RPBE at r2SCAN's lattice gives C on Si's site next to Sc on Si's site in 4H-SiC (space group P63mc) (4H polytype, charge 0, Cs symmetry) a d$_{min}$(C–C) at the defect of 1.425 Å.
r2SCAN+rVV10 predicts that a C atom (bonded to 2 C and N) of intact adsorbed aniline on CoSi$_{2}$(111) (bare, Si-Co-Si termination) (surface coverage 0.91 nm⁻²) has a d_C-C of 1.39 Å, a C–N bond length of 1.45 Å and a height z (z = 0 at the top heavy atom of the adsorbate-free surface) of 2.6 Å.
PBEsol at r2SCAN's lattice predicts that carbon substituting for oxygen next to carbon substituting for oxygen in alpha-Al$_{2}$O$_{3}$ (space group R$\bar{3}$c, No. 167) (C1-symmetric defect with net charge +2) has a C-C bond distance at the defect site of 1.264 Å.